We ran r²SCAN on the (001) surface of PbGeO4 [I41/a] (on: anion) and found that its adsorption energy of H on an anion is -1.74 eV.
We ran r2SCAN+U on the (001) surface of TiV9O25 (titanium vanadium oxide) [P-1] (on: anion) and found that its adsorption energy of H on an anion is -3.00 eV.
When the (112) surface of HgCrO4 (mercury chromium oxide) [Cmcm] (on: anion) is calculated with r²SCAN, the adsorption energy of H on an anion is -0.66 eV.
We ran r2SCAN+U on the (011) surface of Ca4LaV3O13 (calcium lanthanum vanadium oxide) [P21/m] (on: anion) and found that its adsorption energy of H on an anion is -0.41 eV.
When the (10-2) surface of V2O5 [P21/c] (on: anion) is calculated with r2SCAN+U, the adsorption energy of H on an anion is -1.00 eV.
When the (001) surface of AsMo5O24Sr6 [P-1] (on: anion) is calculated with r²SCAN, the adsorption energy of H on an anion is -2.63 eV.
When the (010) surface of NaV2O4 (sodium vanadium oxide) [Pmmn] (on: anion) is calculated with r2SCAN+U, the adsorption energy of H on an anion is -0.08 eV.
We ran r2SCAN+U on the (10-2) surface of Ti21W2O48 (titanium tungsten oxide) [P2/m] (on: anion) and found that its adsorption energy of H on an anion is -0.72 eV.
We ran r2SCAN+U on the (10-11) surface of Ca5V3O13 (calcium vanadium oxide) [P63/m] (on: anion) and found that its adsorption energy of H on an anion is -2.84 eV.
We ran r2SCAN+U on the (100) surface of MgV3O8 (magnesium vanadium oxide) [P21/c] and found that its adsorption energy of H on an anion is -0.42 eV.
We ran r²SCAN on the (110) surface of Pb3HfO8 (lead hafnium oxide) [P-421m] (on: anion) and found that its adsorption energy of H on an anion is -2.38 eV.
When the (110) surface of namansilite (MnNaO6Si2) (on: anion) is calculated with r²SCAN, the adsorption energy of H on an anion is -0.82 eV.
We ran r²SCAN on the (100) surface of AgNb2O6 (silver niobium oxide) [Pbcn] (on: anion) and found that its adsorption energy of H on an anion is -2.00 eV.